Benchmark for anti-NiAs-type RhB

Lattice constant c
- calculated, PBEsol: 4.085 Å
- calculated, r2SCAN: 4.13 Å
- lab: 4.224 Å (hexagonal)

Lattice constant a
- calculated, r2SCAN: 3.364 Å
- calculated, PBEsol: 3.363 Å
- lab: 3.309 Å (hexagonal)